When the reaction N-H* + MoCl5 → N-MoCl4* + HCl at a full inhibitor layer of pivalic acid (bound by tBuCOOH + NH2* → C5H9O2* + NH3; 3.4 per nm²), less one molecule per cell, on amorphous Si3N4 with 4.3 NH2 and 4.3 NH per nm² (1.16 nm² cell, gas at 10 Pa) is calculated with transition-state theory on HSE06-D3(BJ)//r²SCAN+rVV10 (remark: not checked against measurements; from a constrained structure, not a true saddle; its edge-sharing tetrahedra may be unusually reactive; one patch of a glass that a learned potential made; the slab has a lower form; the true top may be higher; with estimated vibrations), the log10(net TOF / s⁻¹) at 250 °C, without competing reactions is 3.9, the log10(net TOF / s⁻¹) at 400 °C, without competing reactions is 3.5 and the log10(net TOF / s⁻¹) at 550 °C, without competing reactions is 2.8.
We ran r²SCAN molecular dynamics on one impact of a neutral 5 eV Ar atom on graphite(0001) surface (approach at 60° from perpendicular, extrapolated incoming path passing two first-layer C atoms at 1.80 and 0.95 Å, target temperature 0 K) (remark: the total energy wasn't well conserved; one trajectory, not a mean) and found that its maximum recoil energy E_r,max of C slab atoms is 0.21 eV.
When a freestanding 1.42-nm-thick (100)-oriented thin film of Mo (Im3̄m) (at 300 K, for charge transport in the [011] direction in a slab of 9 atomic planes) is calculated with r2SCAN (remark: not checked against measurements), the ballistic conductance per unit width is 17.6 G₀/nm, the ballistic conductance per unit area is 0.958 ×10¹⁵ S/m², the ratio of ballistic conductance per cross-sectional area to that of the bulk is 0.833 and the CRTA conductivity divided by the bulk value at identical τ is 0.440.
We ran ωB97M-V/SMD//B3LYP-D4 on the second transition state in the aqueous cleavage of the Si-N bond of Si(NHSiH3)2(OH)-NHSiH3 (a cluster model of silicon nitride) by water (helped by ethylenediamine) (3 further explicit waters, etchant at 1 mol/L, associative path; at this point: H transfer) and found that its Wiberg bond index of the Si–N bond to the leaving group is 0.74, its intrinsic atomic orbital partial charge on the central silicon atom is 1.72 e and its intrinsic atomic orbital (IAO) charge of the departing nitrogen is -1.17 e.
When the reaction WCl5 → WCl4* + Cl* at a full inhibitor layer of butanethiol (bound by BuSH → C4H9* + S* + ½ H2; 2.7 per nm²) on clean W(110) (10 Pa gas pressure, 1.48 nm² cell) is calculated with transition-state theory on optB88-vdW//r²SCAN+rVV10 (remark: not checked against measurements; from a constrained structure, not a true saddle; the adsorbed precursor is ionized, so this holds only at about one per cell; the inhibitors move aside, over an unknown barrier; the product can fall back, so it assumes a further step that takes 1 s; the rate leaves out the wait in a deeper state, so may be far too fast; the top may be a constrained point on the way into the layer; with estimated vibrations), the log10(net TOF / s⁻¹) at 250 °C, without competing reactions is 4.1, the log10(net TOF / s⁻¹) at 400 °C, without competing reactions is 3.5 and the log10(net TOF / s⁻¹) at 550 °C, without competing reactions is 0.5.
We ran optB88-vdW//rev-vdW-DF2 on the reaction Ti(CH3)2Cp2* + H* → Ti(CH3)2(Cp)* + CpH* on Si-terminated C54-TiSi2(111) (remark: the same calculation in rev-vdW-DF2 missed its lab check; only an estimate, as no saddle converged) and found that its E_TS − E_IS, with the reactants adsorbed separately as the initial state is 2.07 eV.
We ran LAK + defect scattering theory on an aluminum vacancy in Al₈Mo₃ (C2/m) (the 4i Al position, closest neighbor Al at 2.65 Å, β = 101°) (remark: not checked against measurements; only the initial slope, as a whole at.% may add far less; may not be converged with the cell's size) and found that its isotropic average of the dilute-limit defect resistivity per at.% is 3460 μΩ cm per at.%.
We ran r²SCAN+rVV10 on rev-vdW-DF2 geometries on an ordered monolayer of the carboxylic acid C12H24O2 (R-COOH → RCOO* + H*, R = undecyl, H* on a surface anion) on bare (0001) surface of α-Al₂O₃ (remark: this kind of calculation missed its lab check) and found that its optimal packing density among 2.56, 3.41 and 5.11 (lowest energy per molecule) is 3.41 molecules/nm².
We ran HSE06 on a magnesium–oxygen defect pair (Mg_Zn–Oᵢ) in GaInO₄Zn (P2/m) (cation-ordered phase, lowest-total-energy configuration at each defect charge) (remark: the pair may not be bound; not checked against measurements) and found that its formation energy change ΔE_form of the defect in charge state 0 for a -1.5% hydrostatic change in cell volume is 133 meV, its formation energy change ΔE_form of the defect in charge state 0 for a +1.5% hydrostatic change in cell volume is -130 meV, its change in defect formation energy at -2% biaxial strain in the (001) plane for charge state 0 is 264 meV, its change in defect formation energy at +2% biaxial strain in the (001) plane for charge state 0 is -229 meV, its ΔE^f (q = 0, σ ∥ [100], ε = -1%) is 51 meV and its ΔE^f (q = 0, σ ∥ [100], ε = +1%) is -52 meV.
We ran ωB97M-V//PBE0-D3(BJ) on the gas-phase reaction SiI(OMe)3 → Si(OMe)3 + I and found that its BDE_298 is 346.2 kJ mol⁻¹, its Gibbs free energy change of the reaction at 298 K and 1 bar is 302 kJ mol⁻¹, its Gibbs free energy change of the reaction at 500 K and 1 bar is 273 kJ mol⁻¹ and its Gibbs free energy change of the reaction at 700 K and 1 bar is 244 kJ mol⁻¹.
We ran r2SCAN on oxygen vacancy (V_O) in a-In₂O₃ (mean for oxygen sites bound to 3 In) (remark: a learned potential made the glass; not checked against measurements) and found that its energy relative to the mean O site, charge state +2 is -0.12 eV.
We ran B2GP-PLYP-D3(BJ)//ωB97X-D3(BJ) on the gas-phase ion-pair formation e⁻ + GaMeCl → GaCl⁻ + CH3⁺ + e⁻ (remark: not checked against measurements) and found that its thermochemical onset at 0 K is 10.43 eV.
We ran CCSD(T)//ωB97X-D3(BJ) on dissociative electron capture by gaseous SnH(OH)₃ to form the SnH(OH)₂⁻ anion and neutral OH (remark: not checked against measurements) and found that its thermochemical onset at 0 K is 1.58 eV.
When CH2NH2 adsorbed on Si-terminated TiSi(210) (axes b < c < a) is calculated with rev-vdW-DF2 (remark: this method missed its lab check), the formation energy taking CH₄(g), NH₃(g) and H₂(g) as reference states is 0.50 eV.
We ran ωB97X-D3(BJ) on gaseous GeHBr3 (name: tribromogermane) and found that its Hirshfeld atomic charge of Ge is 0.33 e, its Hirshfeld atomic charge of H is -0.02 e and its Hirshfeld net atomic charge on each bromine is -0.10 e.
When the gas-phase ligand exchange MoH2Cp2 + Al(CH3)2Cl → MoHCp2Cl + AlH(CH3)2 is calculated with ωB97X-D3(BJ), the length of the new aluminum–hydrogen bond in the second reaction product is 1.59 Å, the Mayer bond order (MBO) of the newly formed Al–H bond in the second product is 0.94 and the Hirshfeld charge on Al in the second product is 0.55 e.